First-principles data

formula & symmetry & system & functional & formation enthalpy [eV/atom] & measured \\
\hline
NdRu2Ge2 & I4/mmm & - & DFT-PBE & -0.64 & - \\
Mg-Ru-Ga compound MgRuGa2 & Fm-3m, #225 & non-spin-polarized & DFT-r2SCAN & -0.15 & - \\
Y5Sc3O12 (yttrium scandium oxide) & P-1, #2 & - & DFT-r2SCAN & -3.82 & - \\
Ca(ClO4)2 & C2/c & - & r2SCAN+rVV10 & -0.72 & Ca(ClO4)2 (Pbca): formation enthalpy = -176.09 kcal/mol, or -0.69418 eV/atom (298 K) \\
CrTiN2 (chromium titanium nitride) & P4/mmm, #123 & - & DFT-PBE & -1.08 & - \\
Na2Mo2O7 & P-31m & - & DFT-PBE & -2.06 & Na2Mo2O7 (Cmce): formation enthalpy = -2245.1 kJ/mol (298 K) \\
barium monoferrite (Fe2BaS4) & I4/m, #87 & - & DFT-PBE & -0.97 & - \\
LiFeTcO4 (lithium iron technetium oxide) & Imma, #74 & - & DFT-HSE06 & -1.78 & - \\
CaY2Se4 & P2/m & - & HSEsol & -2.18 & - \\
U6Co6Ni3B4 & P6/mmm & - & DFT-r2SCAN & -0.22 & - \\
SrLaMnO4 (strontium lanthanum manganese oxide) & I4mm, #107 & - & r2SCAN+U+rVV10 & -3.05 & - \\
Ti3AlC4 (titanium aluminum carbide) & Immm, #71 & - & DFT-r2SCAN & -0.48 & - \\